Simulation summary

r2SCAN ΔSCF run on rutile SnO2 (space group P42/mnm), Bi on Sn's site, charge -1, atom: Sn with 6 O at 2.01 to 2.09 Å, 3.3 Å from the defect (remark: such values missed their lab check, which had only other elements) finished: Sn 3d XPS chemical shift relative to the defect-free host = -0.57 eV, initial-state contribution to the Sn 3d core-level shift relative to the perfect crystal = -0.54 eV, ΔE_B(Sn 3d) due to final-state effects (vs. the pristine host) = -0.03 eV
r2SCAN ΔSCF run on diamond cubic silicon (space group Fd-3m, #227), B on a lattice site adjacent to Sn on a lattice site (BSi–SnSi), charge -1, atom: Sn with 1 B at 2.29 Å and 3 Si at 2.56 Å, part of the defect (remark: such values missed their lab check, which had only other elements; one k-point can split like atoms by about 0.3 eV) finished: Sn 3d binding energy minus that of tin substituting for silicon in charge state 0 = -0.40 eV, initial-state contribution to the Sn 3d core-level shift relative to substitutional Sn on the Si site in charge state 0 = -0.42 eV, core-hole screening contribution to the Sn 3d binding-energy shift with respect to substitutional Sn_Si with charge 0 = 0.02 eV